Simulation summary

crystal	space group	theory	result
Ag1 O3 P1	R-3	LDA	lowest optical phonon at the zone centre (negative if imaginary) 98.03 cm⁻¹
Zr2RuNiBi2	I-42d	LC-ωPBE	elastic constant C33 278.0 GPa; elastic constant C44 77.70 GPa; Poisson's ratio (Hill average) 0.278; longitudinal speed of sound in a polycrystal 5.062 km/s; transverse speed of sound in a polycrystal 2.808 km/s; elastic Debye temperature 342.3 K